Simulation summary

Q: What does DD-PBE0 on HSE06 geometries give for cobalt replacing lanthanum in hexagonal La₂O₃ (space group No. 164) (charge -1, spin 3/2, about C3v symmetry, nucleus: La with 8 O at 2.35 to 3.24 Å, 5.32 Å from the atom with the most spin) (remark: hardly checked against measurements for such a metal; the isotropic part lacks core polarization)?
A: The ¹³⁹La isotropic hyperfine coupling constant is 1.19 MHz and the lanthanum-139 axial hyperfine parameter b (with A∥ = a + 2b) is 0.36 MHz.